Computed values

PBEsol+SOC gives CuHfPd2 (I4/mmm, tetragonal) a DOS within ~0.2 eV of EF of 0.375 states/eV per atom.
r2SCAN-L predicts that HfLaMg6 (P4/mmm, tetragonal) has a DOS within ~0.2 eV of EF of 0.529 states/eV per atom.
HSE12s gives AsBGaSb (Pmm2, orthorhombic) (at 6 GPa) a DOS within ~0.2 eV of EF of 0.011 states/eV per atom.
optB88-vdW predicts that BW2 (I4/mcm, tetragonal) (ε_biax = -1.5% in the (110) plane) has a DOS within ~0.2 eV of EF of 0.571 states/eV per atom.
GGA-PBEsol gives B2 GaRh a DOS within ~0.2 eV of EF of 0.421 states/eV per atom and a Fermi-surface average of vF of 4.711 10⁵ m/s.
WC predicts that Ca3Fe2O5 (Immm, orthorhombic) has a DOS within ~0.2 eV of EF of 0.465 states/eV per atom, a spin polarisation in the vicinity of the Fermi level of -53.03 % and a largest single-site spin moment (m_max) of 2.728 μ_B.
HSE predicts that H4Mg2Pd (I4/mmm, tetragonal) has a DOS within ~0.2 eV of EF of 0.073 states/eV per atom.
GGA-PBEsol gives B19 PtV a DOS within ~0.2 eV of EF of 0.943 states/eV per atom, a Fermi-surface average of vF of 3.321 10⁵ m/s, a G_VRH of 132.7 GPa, a Young's modulus (Voigt–Reuss–Hill average) of 341.7 GPa, a νH of 0.288 and a longitudinal wave velocity of the polycrystalline aggregate of 5.473 km s⁻¹.
HSE gives TaTiWMo (F-43m) a DOS within ~0.2 eV of EF of 1.019 states/eV per atom and a Fermi-surface average of vF of 6.055 10⁵ m/s.
r2SCAN+SOC predicts that La4Pd2Zn2BC (I4/mmm) (+2.4% uniaxial strain along [100]) has a DOS within ~0.2 eV of EF of 0.583 states/eV per atom, a strain energy per atom of 2.220 meV atom⁻¹ and a longitudinal stress in uniaxial tension (+) or compression (−) of 1.257 GPa.
HISS predicts that PdRuTi4 (P4/mmm, tetragonal) (-3% (001) biaxial strain, out-of-plane dimension fixed) (remark: doubtful: the average over energy may be far from the value at the Fermi level itself, and can even change the other way) has a DOS within ~0.2 eV of EF of 0.496 states/eV per atom.
HSE predicts that Al2C2TaTi3 (P3m1, trigonal) has a DOS within ~0.2 eV of EF of 0.252 states/eV per atom.
AM05 gives O4PtRu (Cmmm, orthorhombic) (ε_biax = +1.2% in the (001) plane) a DOS within ~0.2 eV of EF of 0.638 states/eV per atom, a strain energy per atom of 3.192 meV atom⁻¹ and a mean in-plane stress (negative in compression) of 4.437 GPa.
optB86b-vdW gives Cu2AlSi2 (P-3m1) a DOS within ~0.2 eV of EF of 0.352 states/eV per atom.
LDA gives delafossite CoO2Pd (R-3m, rhombohedral) a DOS within ~0.2 eV of EF of 0.211 states/eV per atom and a Fermi-surface average of vF of 4.052 10⁵ m/s.
TM gives FeMnZn4 (P4/mmm, tetragonal) (+1.6% axial strain in the [100] direction) a DOS within ~0.2 eV of EF of 0.537 states/eV per atom, a spin polarisation in the vicinity of the Fermi level of -28.23 % and a largest single-site spin moment (m_max) of 3.088 μ_B.
LDA gives CGe2Mo2Sn (I-4m2, tetragonal) a DOS within ~0.2 eV of EF of 0.546 states/eV per atom.
r²SCAN gives HfNi6Al (P4/mmm) (on the lattice of HfNi6Sn) a DOS within ~0.2 eV of EF of 0.783 states/eV per atom.
r²SCAN predicts that InNi3Sn2 (P6/mmm, hexagonal) has a DOS within ~0.2 eV of EF of 0.366 states/eV per atom.
LDA predicts that IrPt3 (Pmmm) has a DOS within ~0.2 eV of EF of 1.501 states/eV per atom and a Fermi-surface average of vF of 3.310 10⁵ m/s.
r²SCAN gives Cd2LaZn3 (P6/mmm, hexagonal) a DOS within ~0.2 eV of EF of 0.377 states/eV per atom, an isotropically averaged Drude plasma energy of 4.169 eV, a basal-plane Drude plasma energy ħω_p of 3.822 eV, an intraband plasma frequency ωp (E ∥ c) of 4.789 eV, a bulk resistivity × MFP, directional mean of 18.66 10⁻¹⁶ Ω m² and an in-plane ρ0 × λ (⊥ c) of 21.05 10⁻¹⁶ Ω m².
HSE gives AlCLa2Sr (P4/mmm, tetragonal) a DOS within ~0.2 eV of EF of 0.934 states/eV per atom, a G_VRH of 27.20 GPa, a Young's modulus (Voigt–Reuss–Hill average) of 68.82 GPa, an elastic tensor component C11 of 81.16 GPa, an elastic tensor component C12 of 58.37 GPa and an elastic tensor component C13 of 18.33 GPa.
rMS-RPBEl gives Ti2HfC3 (Immm) a DOS within ~0.2 eV of EF of 0.138 states/eV per atom.
LDA gives Al3As2GaN2 (P3m1, trigonal) a DOS within ~0.2 eV of EF of 0.084 states/eV per atom.
mBEEF gives MgNiPt2 (Cmmm, orthorhombic) (+2.25% shear deformation between [010] and [100]) a DOS within ~0.2 eV of EF of 0.528 states/eV per atom, a Fermi-surface average of vF of 4.924 10⁵ m/s, a spin polarisation in the vicinity of the Fermi level of -35.71 %, a largest single-site spin moment (m_max) of 0.908 μ_B, a strain energy per atom of 2.730 meV atom⁻¹ and a τ_shear of 2.751 GPa.
PBEsol+SOC gives Ni5Pd (R32, rhombohedral) a DOS within ~0.2 eV of EF of 1.937 states/eV per atom, a largest single-site spin moment (m_max) of 0.682 μ_B and a highest atom-resolved orbital moment mL in absolute value of 0.056 μ_B.
r2SCAN+D3(BJ) predicts that MoP2 (C2/m, monoclinic) (ε_biax = +1.5% in the (001) plane) has a DOS within ~0.2 eV of EF of 0.247 states/eV per atom, a strain energy per atom of 7.272 meV atom⁻¹ and a mean in-plane stress (negative in compression) of 5.131 GPa.
GAM predicts that Ti3NbN4 (Pm-3m) has a DOS within ~0.2 eV of EF of 0.470 states/eV per atom, a G_VRH of 165.8 GPa, a Young's modulus (Voigt–Reuss–Hill average) of 411.1 GPa, an elastic tensor component C11 of 582.7 GPa, an elastic tensor component C12 of 103.1 GPa and an elastic tensor component C44 of 129.1 GPa.
MS-B86bl predicts that C2Ta2WZr (P3m1, trigonal) has a DOS within ~0.2 eV of EF of 0.237 states/eV per atom.
MS-PBEl gives Bi2SnZn (I-42d, tetragonal) (+0.75% axial strain in the [001] direction) a DOS within ~0.2 eV of EF of 0.107 states/eV per atom.
HSE gives CTi2Zr (C2/m, monoclinic) a DOS within ~0.2 eV of EF of 0.648 states/eV per atom, a G_VRH of 50.15 GPa, a Young's modulus (Voigt–Reuss–Hill average) of 132.8 GPa, a νH of 0.324, a longitudinal wave velocity of the polycrystalline aggregate of 6.016 km s⁻¹ and a polycrystalline shear wave velocity of 3.068 km s⁻¹.
r²SCAN predicts that ZrNbMoCu (F-43m) (on the lattice of ZrNbMoIr) has a DOS within ~0.2 eV of EF of 0.858 states/eV per atom, a Fermi-surface average of vF of 3.894 10⁵ m/s, an isotropically averaged Drude plasma energy of 4.760 eV and a bulk resistivity × MFP, directional mean of 9.401 10⁻¹⁶ Ω m².